Compound; Symmetry; Case; Theory; Result
LaYbS3; Cmcm; -; DFT (PBEsol); DOS near EF (about ±0.4 eV) 2.908 states/eV per atom
Pd5Al3; P6_3/mcm; neutral Pd vacancy (8-fold site), 32-atom cell; r2SCAN meta-GGA; DOS near EF (about ±0.4 eV) 0.340 states/eV per atom
Fe2MnGeN; I4/mcm; -; v2-sregTM; "DOS near EF (about ±0.4 eV) 0.834 states/eV per atom; electron spin polarization in an energy window around EF 19.50 %; maximum atom-resolved spin moment 2.086 μB"
IrRh2Co5; C222_1; -; DFT (PBEsol); "DOS near EF (about ±0.4 eV) 1.500 states/eV per atom; electron spin polarization in an energy window around EF -15.04 %; maximum atom-resolved spin moment 1.486 μB; excess enthalpy over a mechanical mixture of I-4m2 Rh3Co5 and I-4m2 Ir3Co5 -2.398 meV/atom"